First-principles data

According to HSE06, a defect pair of Y substituting for Al and Ge substituting for Al in AlN (remark: the host may rearrange around Ge_Al–Y_Al(-1)) has a (+/−) CTL above the VBM of 4.60 eV and a (+/−) CTL below the CBM of 1.00 eV.
At the r2SCAN level, F on O's site next to F on O's site in β-Ga2O3 [C2/m] (remark: at or just beyond a band edge in HSE06) shows a (2+/0) CTL above the VBM of 3.36 eV.
At the PBE0 level, a vacancy of Hf next to a vacancy of O in HfSiO4 [I41/amd] (remark: v_Hf–v_O(-4) may not be converged) shows a (3−/4−) CTL above the VBM of 5.20 eV.
According to DD-RSH-CAM, Zr on La's site in LaAgOTe [P4/nmm] has a (+/0) CTL above the VBM of 1.62 eV, a (+/0) CTL below the CBM of 1.08 eV, a (0/−) CTL above the VBM of 2.22 eV and a (0/−) CTL below the CBM of 0.47 eV.